bare W(110) slab, reaction Hf(NMe2)4 → C8H23HfN4* + H* (by C-H scission; Hf(NMe2)4 = tetrakis(dimethylamido)hafnium) at a full inhibitor layer of acetic acid (bound by AcOH → C2H3O2* + ½ H2; 7.4 per nm²), 1.48 nm² periodic slab model by r2SCAN+rVV10 (remark: the inhibitors move aside, over an unknown barrier) → Bader charge of the reacting W atom at the transition state 0.15 e, Bader charge of the reacting C atom at the transition state 0.55 e, Bader charge of the reacting H atom at the transition state -0.25 e